DFT results

Li2ZnSiSe4 (#82) by PET-MAD-S 1.6 (machine-learned potential) (remark: without LO-TO splitting) => highest-frequency Γ mode without LO–TO splitting 407 cm-1